Calculated properties

Within DFT (r2SCAN), ZrIr$_{4}$Ga$_{3}$ intermetallic (P4/mmm, tetragonal) is found to have an absorption of a small sphere in water (400 to 700 nm) of 11 μm²/μm³ and an absorption of a small sphere in water (700 to 1350 nm) of 5.5 μm²/μm³. the hafnium zirconium antimonide HfZrSb (P4/nmm, tetragonal) was studied in DFT (r2SCAN), where its absorption of a small sphere in water (400 to 700 nm) equals 15 μm²/μm³ and its absorption of a small sphere in water (700 to 1350 nm) equals 6.4 μm²/μm³. the titanium zinc antimonide Ti$_{5}$ZnSb$_{3}$ (P6$_{3}$/mcm, hexagonal) was studied in DFT (r2SCAN), where its absorption of a small sphere in water (400 to 700 nm) equals 17 μm²/μm³ and its absorption of a small sphere in water (700 to 1350 nm) equals 5.3 μm²/μm³. Within DFT (r2SCAN), the calcium magnesium nickel germanide CaMgNi$_{2}$Ge$_{2}$ (P$\bar{3}$m1, trigonal) is found to have an absorption of a small sphere in water (400 to 700 nm) of 25 μm²/μm³ and an absorption of a small sphere in water (700 to 1350 nm) of 6.3 μm²/μm³. Within DFT (r2SCAN), Sc3RuPd2Ga3 (P-62m) is found to have an absorption of a small sphere in water (400 to 700 nm) of 12 μm²/μm³ and an absorption of a small sphere in water (700 to 1350 nm) of 6.7 μm²/μm³. Within DFT (r2SCAN), MgPt$_{9}$In$_{2}$ intermetallic (P4/mmm, tetragonal) is found to have an absorption of a small sphere in water (400 to 700 nm) of 12 μm²/μm³ and an absorption of a small sphere in water (700 to 1350 nm) of 4.6 μm²/μm³. CaLaAg$_{2}$ intermetallic (P4/mmm, tetragonal) was studied in DFT (r2SCAN), where its absorption of a small sphere in water (400 to 700 nm) equals 32 μm²/μm³ and its absorption of a small sphere in water (700 to 1350 nm) equals 6.5 μm²/μm³. Hf$_{2}$PdCu$_{3}$Al$_{2}$ intermetallic (P3m1, trigonal) was studied in DFT (r2SCAN), where its absorption of a small sphere in water (400 to 700 nm) equals 13 μm²/μm³ and its absorption of a small sphere in water (700 to 1350 nm) equals 6.3 μm²/μm³.